Compound & Space group & Functional & Remark & Formation energy referenced to the P3m1 phases of TaSi$_3$C$_4$ and HfSi$_3$C$_4$ [meV/atom] \\
\hline
HfTa2Si9C12 & P31m & GGA-PBEsol & doubtful: it includes the strain energy of another functional's geometry & 0.550 \\